Crystal & Space group & System & Method & Remark & Result \\
\hline
hexagonal La$_{2}$O$_{3}$ & - & O interstitial ($\mathrm{O_{i}}$), net magnetization 1 μB (q = -1), 0 μB (q = -2) & DFT (r2SCAN) & one charge is never the lowest (negative U); this method missed its lab check & transition level above valence band (-1/-2) 1.01 eV; transition level below conduction band (-1/-2) 3.21 eV \\
Cp adsorbed on Al/Cu-terminated η2-CuAl(001) (axes b < c < a) & - & - & rev-vdW-DF2 & - & shortest bond from adsorbate C to surface Al 2.15 Å; longest C-C bond length within the adsorbate 1.46 Å \\
hydroxylated m-ZrO$_{2}$(-111) slab with 4.5 bridge-bonded OH per nm² of surface & - & C atom (bonded to H and 2 N) of intact adsorbed imidazole, adsorbate coverage of 0.75 per nm² & HSE06 ΔSCF on r²SCAN+rVV10 geometries & not checked against measurements & core-level C 1s binding-energy shift (relative to C bonded to H and 2 N in gaseous imidazole) -0.33 eV \\
amorphous As2Se3 & - & one H2O molecule & transition-state theory on r²SCAN on r²SCAN+rVV10 geometries & not checked against measurements; a learned potential made the glass; may hold only below about 10^3 Pa; uncertain by an order of magnitude or more; a real film may be far more permeable; in some cells one of the path's saddles is unconfirmed, so the barrier may be too low, or a lower path may be missing & log10 of the permeability in mol/(m s Pa) (dilute gas, 25 °C, median over 5 cells) -24.0 \\
amorphous W$_{2}$N with one added Al atom & - & starting positions at the largest voids, after relaxation, mean over sites & PBEsol on r²SCAN geometries & not checked against measurements; a learned potential made the glass; the glass settled further at some sites; an estimate, as the glass settled further at some sites & solution energy (against bulk Al) -0.26 eV \\
substitutional Ti on a Si site at the C54 TiSi$_{2}$(001)/N-terminated TiN(111) coincidence interface & - & substituting on the most open Si site, one antisite atom per 1.38 nm², matched at 7:19 surface cells, rotated by 4.2°, TiN strained by -3.1% and -3.6%, with a the shortest axis and c the longest & DFT (r2SCAN) & not checked against measurements; an idealized interface, with no sites tried inside the TiN & segregation energy from a substitutional site in bulk TiSi2 (negative if bound) -2.75 eV \\
amorphous phase of ZnSnO$_{3}$ & - & cell size: 105 atoms, number of cells: 5 & r²SCAN+rVV10 & a learned potential made the glass & density 6.34 g/cm³ \\
orthorhombic MgO$_{2}$Zn & Pmc2$_{1}$, #26 & Nb dopant on a Zn site ($\mathrm{Nb_{Zn}}$), ordered alloy & DD-RSH-CAM & - & emission width at 300 K (hole capture at charge +2) 0.84 eV \\
OH-covered a-Ta$_{2}$O$_{5}$ with 4.7 OH nm⁻² & - & reaction O-Ta(NMe2)4* + H2O → O-Ta(NMe2)3(OH)* + HNMe2 (co-reactant's ligand exchange; following O-H* + Ta(NMe2)5 → O-Ta(NMe2)4* + HNMe2; the grafted Ta is bonded to one O and one OH of the surface), lateral cell area of 1.27 nm² & r²SCAN+rVV10 & this method missed its lab check on barriers; a barrierless path may exist; one patch of a glass that a learned potential made; the path ends above the lowest product, and the step's own rise may be far lower & overall barrier (largest rise from any state to a later one, desorption included) 0.94 eV \\
the reaction HCOOH* → HCO* + OH* on Ru(0001) precovered with 2.9 tmm per nm² & - & 1.02 nm² cell, tmm: trimethylenemethane & harmonic transition-state theory on rev-vdW-DF2 & this method missed its lab check on clean surfaces' barriers & log10 of the forward rate constant in s⁻¹ (200 °C) 11.1; log10 of the forward rate constant in s⁻¹ (300 °C) 11.5; log10 of the forward rate constant in s⁻¹ (400 °C) 11.7 \\
clean Cu$_{2}$O(111) & - & C atom (in C4H10Al; bonded to 2 H, C and Al; one of 2 alike) of reacted AlEt3 (split into C4H10Al (on Cu and O) and C2H5O (with O from the slab, with no bond to the surface)), adsorbate coverage of 0.81 per nm² & HSE06 ΔSCF on r²SCAN+rVV10 geometries & its lab check passed, but had no case like this; another termination may be more stable; the surface is metastable, as it has a lower form; other products may be lower & core-level C 1s binding energy (from the vacuum level of the adsorbate-free surface, calibrated to one measured line) 289.16 eV \\
grain boundary diffusion of F along the Σ5 (310)[001] symmetric tilt grain boundary in fcc Cu & - & - & DFT (PBEsol) & the same calculation in r2SCAN missed its lab check & migration barrier of the pair of substitutional F and a vacancy on Cu sites (along [001]) 0.66 eV; migration barrier of the pair of substitutional F and a vacancy on Cu sites (along [1-30]) 0.86 eV; migration barrier of the interstitial F (along [001]) 0.33 eV; migration barrier of the interstitial F (along [1-30]) 0.88 eV \\
S_O substitutional defect near the interface of amorphous HfO$_{2}$ on 1L MoS$_{2}$ & - & z = 1.4 Å into a-HfO$_{2}$ (z = 0 at interface 2), bonding neighbors: 3 Hf & TASK & one site in one model; includes a wider rearrangement of the stack; not converged with the cell's size; an unsure charge correction; its depth differs with its charge; the same calculation in HSE06 missed its lab check & effective correlation energy U (charge +5) -0.95 eV \\
HfO$_{4}$Zr & P-1, #2 & Gd dopant on a Hf site ($\mathrm{Gd_{Hf}}$), ordered alloy & DD-RSH-CAM & this method missed its lab check; 4f levels left out & transition level above valence band (+1/-1) 1.54 eV; transition level below conduction band (+1/-1) 4.98 eV \\
clean RuAl(110) & - & N atom (in C8H24N4Ta; bonded to 2 C and Ta, and to Ru of the surface; one of 2 alike) of reacted Ta(NMe2)5 (split into C8H24N4Ta (on Al and Ru), C2H5N (on Al and Ru) and H (on Ru)), adsorbate coverage of 1.00 per nm² & PBEsol ΔSCF on r²SCAN+rVV10 geometries & not checked against measurements; other products may be lower & core-level N 1s binding-energy shift (relative to N bonded to 2 C and Ta in gaseous Ta(NMe2)5, a mean over 5 such atoms, after adding the adsorbate-free surface's work function) 0.45 eV \\
F-atom loss on electron ionization of gaseous TiF$_{4}$(NH$_{3}$) (products: TiF$_{3}$(NH$_{3}$)⁺ + F + 2 e⁻) & - & - & CCSD(T)//ωB97X-D3(BJ) & not checked against measurements & thermochemical threshold energy at 0 K 12.70 eV \\
tetragonal MoSi$_{2}$ & I4/mmm, #139 & O interstitial migration & PBEsol on rescaled r²SCAN geometries & not checked against measurements & migration barrier for diffusion within the (001) plane (without zero-point energy) 0.92 eV; migration barrier for diffusion within the (001) plane (with zero-point energy from r2SCAN) 0.88 eV \\
gaseous TaCl4(OSiH3) & - & name: tetrachloro(siloxo)tantalum & binary-encounter-Bethe (BEB) theory on G0W0 levels//ωB97X-D3(BJ) & not checked against measurements & peak total electron-impact ionization cross section 23.5 Å²; electron energy at the peak of the ionization cross section 70 eV \\
β-Ga$_{2}$O$_{3}$ & - & Be dopant on a Ga site next to a Li dopant on a Ga site ($\mathrm{Be_{Ga}}$–$\mathrm{Li_{Ga}}$), lowest-energy structure taken separately for each charge & DD-r²SCAN & the supercell may bias an open shell's anisotropy; not checked against measurements & lowest principal value of the elastic dipole (positive if it expands the crystal) (charge -2, Fermi level at the valence band top) -7.0 eV; middle principal value of the elastic dipole (positive if it expands the crystal) (charge -2, Fermi level at the valence band top) -2.9 eV; highest principal value of the elastic dipole (positive if it expands the crystal) (charge -2, Fermi level at the valence band top) -0.7 eV \\
Si dangling bond (backed by two C and one N) with an added F near the nitrided SiO$_{2}$/4H-SiC(11-20) interface & - & depth 0.7 Å in 4H-SiC, interface 2 & hybrid DFT (HSE06) & one site in one model; the site was built around H, so may be tight; a lower structure may be missing; not checked against measurements & passivation reaction energy (negative if exothermic) exchanging atoms with F2 molecules (Fermi level at mid-gap of 4H-SiC) -5.69 eV; passivation reaction energy (negative if exothermic) from HF, releasing 1/2 H2 (Fermi level at mid-gap of 4H-SiC) -2.79 eV \\
InAs (F-43m) with Sn on 3.12% of the As sites (5.6×10²⁰ cm⁻³) & - & periodic array of neutral dopants, at the undoped r2SCAN+rVV10 lattice, no spin-orbit coupling & TASK on r²SCAN geometries & the same calculation in HSE06 missed its lab check & calculated change in the band gap on doping (between the host-like band edges) -0.124 eV \\
cubic AlIr & Pm-3m, #221 & Os diffusion by exchange with a vacancy, starting from Os_Al + V_Al, lowest-energy pair with Os moved to the Ir site & DFT (r2SCAN) & this method missed its lab check; the ideal crystal is unstable in this method; an upper bound & activation energy of diffusion at a fixed vacancy concentration 1.68 eV \\
rhombohedral GaInO$_{4}$Zn & R3m, #160 & Mg dopant on an In site ($\mathrm{Mg_{In}}$), ordered model, q = +1, n$_{def}$ = 1×10²⁰ cm⁻³, without phonon-carrier scattering & r²SCAN + T-matrix and Boltzmann transport & this method missed its lab check on dopants that give free carriers; the defect's scattering is probably a little low; the real, disordered material conducts heat much less well & mean phonon-defect scattering rate from the force-constant change alone (0.5 THz) 0.058 ns⁻¹ \\
vapor-phase ligand metathesis of YCl$_{3}$ with SiH$_{2}$I$_{2}$ giving YCl$_{2}$I and SiH$_{2}$ClI & - & - & ωB97X-D3(BJ) & - & reaction entropy at 298 K and 1 bar 12.7 J/(mol K); zero-point contribution to the reaction enthalpy 1.2 kJ/mol \\
RuO$_{4}$ on Ru/Si-terminated RuSi(110) (CsCl type) with 6.2 Cl/nm² precoverage & - & lateral cell area: 0.97 nm² & r²SCAN+rVV10//rev-vdW-DF2 & the same calculation in rev-vdW-DF2 missed its lab check on clean surfaces; the surface itself rearranges; the layer rearranges into a higher form than its reference, and a lower one may exist; the search may have missed a lower arrangement of the layer & adsorption energy (negative if bound) -4.75 eV; change in adsorption energy from the clean surface (positive if weaker) 0.69 eV \\
α-cristobalite SiO$_{2}$(101) surface with a single-silanol density of 4.9 nm⁻² & - & reaction O-WF5* + BH3 → O-WHF4* + BH2F (ligand swap with a co-reactant; following O-H* + WF6 → O-WF5* + HF; the grafted W is bonded to one O of the surface), lateral cell area of 1.63 nm² & RPBE//r²SCAN+rVV10 & not checked against measurements; a higher saddle may lie on the way; a lower path may exist & activation barrier (from the adsorbed state) 1.14 eV; transition-state energy (relative to the separated reactants) 0.67 eV; reverse barrier (from an intermediate) 0.38 eV; overall barrier (largest rise from any state to a later one, desorption included) 1.14 eV \\
conversion of the adsorbed copper complex Cu(dmap)2 into Cu(CH$_{3}$N(CH$_{3}$)CH$_{2}$C(CH$_{3}$)O)(dmap)* + H* on Al-terminated θ-CuAl$_{2}$(001) bearing 5.5 C$_{2}$H$_{5}$ per nm² & - & 1.83 nm² cell, dmap: 1-dimethylamino-2-propoxide & rev-vdW-DF2 & the surface itself rearranges; the layer rearranges into a higher form than its reference, and a lower one may exist & C-H distance in the transition state (breaking bond) 2.34 Å; magnitude of the transition state's imaginary frequency (rigid slab) 235 cm-1; net Bader charge on the adsorbate in the transition state -2.74 e; zero-point correction to the forward barrier -0.23 eV \\
Ni(111) slab with an adatom & - & added Ni atom (originally bonded to 3 Ni) carrying 2 Cl and 1 PMe3, A = 1.30 nm² per surface cell & r²SCAN+rVV10 & a state may be metastable & Bader charge of the Ni atom 0.32 e; total Bader charge of the ligands -0.86 e; outward displacement of the Ni atom 0.07 Å; length of the Ni atom's shortest bond to the surface 2.29 Å; number of the Ni atom's remaining bonds to the surface 3 \\
(0001)-oriented β-Si$_{3}$N$_{4}$ with a mixed surface termination of F (6.0 per nm²) and NH (6.0 per nm²) & - & etch step (*N)2SiF2 + Cl(g) → (*N)SiClF2 + *N• (Cl• breaking the Si-N back bond, from the Si side; once the site has reacted with 1 HF; the site also has a dative bond to *NH2), A = 1.50 nm² per surface cell & r²SCAN+rVV10 & other bonds change too & length of the new Si-Cl bond in the product 2.01 Å \\
gas-phase dissociative ionization e⁻ + La(SiMe3)Cl2 → LaCl2⁺ + SiMe3 + 2 e⁻ & - & - & r²SCAN-D4//ωB97X-D3(BJ) & not checked against measurements & thermochemical threshold energy at 0 K 8.07 eV \\
individual lead adatom on the surface of monolayer 1T-HfS$_{2}$ & - & - & DFT (PBEsol) & the same calculation in r2SCAN+rVV10 missed its lab check on metal adatoms & adsorption energy from the free atom (negative if bound) -2.555 eV \\
4H-CSi & - & vanadium dopant on a Si site next to a C interstitial, 4H polytype, charge +2, spin 1/2, on the quasi-cubic site of Si, about Cs symmetry, nucleus: V with 5 C at 1.78 to 2.13 Å and 3 Si at 2.47 to 2.56 Å, part of the defect and with the most spin & DD-PBE0 on HSE06 geometries & not checked against measurements & quadrupole coupling eQVzz/h of ⁵¹V -10.3 MHz \\